Computed values

Compound, Symmetry, System, Functional, Remark, Surface energy γ [J m-2]
α-TeVO4 (001) surface, -, film thickness 6.0 Å, MACE-MPA-0 (machine-learned potential), -, 0.43
orthorhombic NbCo5 (100) surface, "Cmmm, orthorhombic", film thickness 7.1 Å, GGA-PBEsol, -, 3.02
LuPtAl, Pnma, "(001) surface, 11.5 Å film", r2SCAN+SOC, doubtful: it includes the strain energy of another functional's geometry, 1.73
rhombohedral ordered Cd0.2Hg0.2Zn0.6Te (11-20) surface, "R3m, rhombohedral", film thickness 6.6 Å, GGA-PBEsol, -, 0.28